Computed values

Crystal, System, Method, Remark, "Lower bound on log10 of the ratio of uptake rates, W(110) to SiO2, at 150 °C", Upper limit of log10 of the uptake rate on W(110) over that on SiO2 at 150 °C
clean W(110) vs. amorphous SiO2 with 4.1 OH/nm², "initial uptake of trichloro(cyclopentadienyl)hafnium after the inhibitor bis(dimethylamino)dimethylsilane (100 Pa; a full layer wherever it stays), P_prec = 10 Pa", transition-state theory on r2SCAN+rVV10 (no better than guessing on published processes), "this method missed its lab check on sticking probabilities; first steps on ideal surfaces, not a film's selectivity; one patch of a glass that a learned potential made; the limits are for a further step that takes 1 s or no time; the slab has a lower form; this approach missed its lab check on selectivity; uptake on SiO2 may be too high; uptake on W(110) may be too high", -6.1, -5.0